{"formula": "tetragonal Ti4Cr2InSn", "sg": "P-4m2", "case": "double counting: fixed, bands: pbesol, kelvin: 600", "xc": "PBEsol+DMFT at 600 K with a fixed double counting, paramagnetic", "calculated paramagnetic-phase band gap from dynamical mean-field theory [eV]": 0.0, "DMFT local moment m_loc on long timescales [μB]": 2.16, "instantaneous local moment from dynamical mean-field theory [μB]": 3}